- Mn$_{2}$HgC (R-3m), parallel spin alignment: DFT (PBEsol) density of states within about 0.4 eV of the Fermi level 0.533 states/eV per atom, spin polarisation near the Fermi level -14.32 %, largest spin moment on one atom 2.226 μB
- NbMoWReSe$_{8}$ (Pmm2), biaxial ε$_{∥}$ = +0.75%, (010) plane: GFN1-xTB (tight binding) density of states within about 0.4 eV of the Fermi level 0.488 states/eV per atom, energy relative to the unstrained cell 0.945 meV/atom, mean in-plane stress, positive in tension 0.900 GPa
- Ga$_{2}$AlN$_{2}$Sb (P6$_{3}$mc): DFT-LDA (remark: doubtful) density of states within about 0.4 eV of the Fermi level 0.198 states/eV per atom
- HfV$_{8}$Mo$_{2}$W (P3m1), 5 GPa: DFT (PBEsol) density of states within about 0.4 eV of the Fermi level 0.773 states/eV per atom
- V$_{6}$CrGe (R-3): vdW-DF3-opt1 density of states within about 0.4 eV of the Fermi level 0.964 states/eV per atom
- WV$_{3}$S$_{4}$Te$_{4}$ (P-6m2): v2-sregTM density of states within about 0.4 eV of the Fermi level 0.507 states/eV per atom, spin polarisation near the Fermi level -18.70 %, largest spin moment on one atom 0.864 μB
- Sc$_{3}$As$_{2}$Se (C2/m), Immm ordered phase: r2SCAN meta-GGA density of states within about 0.4 eV of the Fermi level 0.333 states/eV per atom
- In$_{5}$BP$_{6}$ (C2/m), 20 GPa: MS0 density of states within about 0.4 eV of the Fermi level 0.300 states/eV per atom
- La6GeTe3S2 (C2/m): r2SCAN+SOC density of states within about 0.4 eV of the Fermi level 0.459 states/eV per atom
- Fe6B3N2 (R-3m), at 6 GPa: OFR2 (remark: doubtful) density of states within about 0.4 eV of the Fermi level 0.731 states/eV per atom, spin polarisation near the Fermi level -8.48 %, largest spin moment on one atom 1.762 μB
- Hf$_{4}$Pd$_{2}$AgAu$_{5}$ (I4mm), I4mm configuration, 50% heteroatomic pairs: DFT (PBEsol) density of states within about 0.4 eV of the Fermi level 0.331 states/eV per atom, energy relative to the I4mm order with 40% unlike pairs -3.337 meV/atom
- TiMo$_{2}$NbTe$_{8}$ (Pmm2): rev-vdW-DF2 density of states within about 0.4 eV of the Fermi level 0.692 states/eV per atom
- V$_{6}$TeSe (P3), 3 GPa: BLYP density of states within about 0.4 eV of the Fermi level 0.646 states/eV per atom
- AgGe$_{2}$Te$_{3}$ (C2/c): HSE06 hybrid DFT density of states within about 0.4 eV of the Fermi level 0.387 states/eV per atom
- δ-MoN (P6$_{3}$mc): HSE12s+SOC density of states within about 0.4 eV of the Fermi level 0.269 states/eV per atom
- ZrPt$_{6}$Ag (Cmmm), P4/mmm ordered phase: r2SCAN meta-GGA density of states within about 0.4 eV of the Fermi level 0.761 states/eV per atom
- AgBiTe2 (R-3m), started as R-3m: DFT-LDA density of states within about 0.4 eV of the Fermi level 0.257 states/eV per atom
- IrGa$_{2}$O$_{6}$ (Pnnm), under uniaxial strain of +2% in the [100] direction: DFT-LDA density of states within about 0.4 eV of the Fermi level 0.467 states/eV per atom
- FeCo$_{2}$Al$_{3}$ (I4/mmm): HSE06 hybrid DFT density of states within about 0.4 eV of the Fermi level 0.209 states/eV per atom, shear modulus (Hill average) 152.9 GPa, Young's modulus (Hill average) 366.8 GPa, elastic constant C11 414.8 GPa, elastic constant C12 84.81 GPa, elastic constant C13 109.6 GPa
- TiNiSi-type TiPtGe, biaxial ε$_{∥}$ = -1.5%, (001) plane: BLYP (remark: doubtful: the average over energy may be far from the value at the Fermi level itself, and can even change the other way) density of states within about 0.4 eV of the Fermi level 0.474 states/eV per atom
- Pt$_{6}$Pd$_{5}$Si (Cmmm), in the unit cell of Pt$_{6}$Ni$_{5}$Si: r2SCAN meta-GGA density of states within about 0.4 eV of the Fermi level 0.900 states/eV per atom
- Zr$_{2}$FeNi$_{9}$ (P4/mmm): HSE06 hybrid DFT density of states within about 0.4 eV of the Fermi level 0.207 states/eV per atom, spin polarisation near the Fermi level -11.27 %, largest spin moment on one atom 3.610 μB
- LaMn$_{2}$GeSi (I4mm), antiferromagnetic order between adjacent (001) planes: PBEsol+SOC density of states within about 0.4 eV of the Fermi level 0.671 states/eV per atom, largest spin moment on one atom 1.968 μB, largest orbital moment on one atom, in size 0.026 μB, energy relative to the ferromagnetic start -6.11 meV per Mn atom
- Pb4GeSi7 (P3m1), at 8 GPa: TASK density of states within about 0.4 eV of the Fermi level 0.212 states/eV per atom